Computed values

gas-phase abstraction Ir(MeCp)(chd) + H → Ir(cyclo[C(CH2)CHCHCHCH])(chd) + H2, chd: 1,3-cyclohexadiene; ωB97M-V//ωB97X-D3(BJ) (remark: this method missed its lab check on transition metals' reaction enthalpies); ΔH_rxn at 298 K: -41.9 kJ mol⁻¹; ΔG_rxn (100 °C, 1 bar): -48.5 kJ mol⁻¹; ΔG_rxn (200 °C, 1 bar): -50.5 kJ mol⁻¹; ΔG_rxn (300 °C, 1 bar): -52.6 kJ mol⁻¹; ΔG_rxn (400 °C, 1 bar): -54.8 kJ mol⁻¹